Calculated properties

Compound, System, Method, Minimum Mg-Ru internuclear distance [Å], Bader charge on the magnesium solute [e], Expansion normal to the boundary relative to the clean boundary [Å]
Mg at the symmetric tilt GB in hcp Ru with boundary plane (11-23) and tilt axis [1-100], "Ru-site substitution, solute areal density 3.63 nm⁻²", r2SCAN, 2.65, 1.59, 0.06